DFT results

[PBEsol] LaY₃Ag₂ (space group P4/mmm, #123), (110) slab, 7.6 Å film: work function = 3.2 eV
[PET-OMat-S (machine-learned potential)] Ni₈P (space group I4/mmm, #139): bulk modulus = 204 GPa
[HISS] In₂VO₅ (space group Cmcm, #63), (001) slab, 15.4 Å film: electron affinity = 4.7 eV
[r2SCAN] Y₂Rh₃Cu (space group R3̄m, #166), neutral copper monovacancy, 24-atom cell: mean outward shift of the defect site's first shell of neighbours = -0.019 Å, largest shift of a host atom = 0.032 Å
[optB86b-vdW] YInSe₃ (space group R3c, #161), neutral yttrium monovacancy, 30-atom cell, from the pure elements (remark: doubtful: it includes the strain energy of another functional's geometry): defect formation energy = 6.4 eV
[r²SCAN+SOC] HfPt₂Cu (space group I4/mmm, #139), (100) slab, 7.9 Å film: theoretical band gap = 0.0 eV
[TASK] ordered HgS₀.₅Se₀.₅ (space group I4̄2d, #122), (110) slab, 8.5 Å film: electron affinity = 4.3 eV
[r2SCAN] Pd₈Cu (space group I4/mmm, #139): lattice constant a = 8.232 Å, lattice constant c = 3.873 Å, density = 11.58 g/cm³, mean distance to the nearest neighbour = 2.702 Å, shortest distance between two atoms = 2.686 Å
[SCAN+rVV10] ordered PbSe₀.₆Te₀.₄ (space group Immm, #71), (010) slab, 12.5 Å film: ionization energy = 4.6 eV
[PET-OMat-S (machine-learned potential)] Co₂Sb₃ (space group R3̄c, #167): shear modulus (Hill average) = 42.91 GPa, Young's modulus (Hill average) = 112.1 GPa, elastic constant C11 = 148.4 GPa, elastic constant C12 = 77.09 GPa, elastic constant C13 = 72.77 GPa, elastic constant C33 = 128.9 GPa
[MACE-MPA-0 (machine-learned potential)] RuCu₃Zn₄ (space group P4/mmm, #123), neutral ruthenium-on-copper antisite (site 3 of 3), 32-atom cell, from the pure elements: defect formation energy = 0.6 eV
[PBEsol] ScCd₃InO₆ (space group R3m, #160), substitutional zinc on the indium site, 1 in 4 (remark: doubtful: the moment doesn't fit the electron count, so bands are partly filled on this k-mesh): theoretical widest gap near the Fermi level = 0.577 eV, theoretical gap between filled and empty levels = 0.000 eV
[TM] Cd4Zn2S3Te3 (space group P3m1), neutral Cd interstitial, 36-atom cell, from the pure elements (remark: doubtful: it includes the strain energy of another functional's geometry): defect formation energy = 1.6 eV
[PBEsol] Pt₅Ni (space group P6̄2m, #189), (101̄0) slab, 4.1 Å film: net moment = 0.5 μB/atom
[PBEsol] Rb₂Bi₂O₅ (space group P1, #1) (remark: doubtful: a reported test of magnetic order or of stability may not show what is said of it): volume = 21 Å³/atom
[PET-OMAD-S (machine-learned potential)] In3Ga3P2Sb4 (space group Cm), Sn substituting for In (site 1 of 3), 1 in 9: substitution energy = 0.1 eV